* amorphous 68.4HfO<sub>2</sub>·24.3La<sub>2</sub>O<sub>3</sub>·7.2Al<sub>2</sub>O<sub>3</sub>: r2SCAN+rVV10 (remark: a learned potential made the glass) Cahill–Pohl κ<sub>min</sub> at 300 K 0.82 W m-1 K-1, high-temperature limit of the Cahill-Pohl minimum thermal conductivity 0.90 W m-1 K-1, compressional wave velocity 4.64 km s⁻¹, transverse sound velocity v<sub>t</sub> 2.38 km s⁻¹
* a-As<sub>49</sub>Te<sub>40</sub>Se<sub>11</sub>: r2SCAN+rVV10 (remark: a learned potential made the glass; its conductivities tend to be high) Cahill–Pohl κ<sub>min</sub> at 300 K 0.27 W m-1 K-1, high-temperature limit of the Cahill-Pohl minimum thermal conductivity 0.27 W m-1 K-1, compressional wave velocity 2.32 km s⁻¹, transverse sound velocity v<sub>t</sub> 1.26 km s⁻¹